r2SCAN predicts that La2Ir3RhGe4 (P-4m2) (external pressure of 5 GPa) has a volume of 18.2 Å³/atom.
r2SCAN gives SrAg2Sn3 (P6/mmm) a volume of 26.3 Å³/atom.
r2SCAN gives YRh2GaPb (P4/nmm) a volume of 20.0 Å³/atom.
MACE-MPA-0 (machine-learned potential) gives Hf2Zr2CN3 (P3m1) ((0001)-plane biaxial strain: +3%) a volume of 12.8 Å³/atom.
HSE06 gives CsY2Br7 (Cmmm) a volume of 36.5 Å³/atom.
SOGGA11 predicts that Cu2ZnGeSTe3 (Amm2) (at 1.5 GPa) (remark: doubtful: it relaxed to a cell whose proportions differ from the given one's by over 8%) has a volume of 24.0 Å³/atom.
PET-OMat-S (machine-learned potential) predicts that MgHg2ZnTe4 (R3m) has a volume of 34.4 Å³/atom.
SevenNet-l3i5+D3(BJ) (machine-learned potential) predicts that Mg3Bi2S2Cl8 (C2/m) has a volume of 24.6 Å³/atom.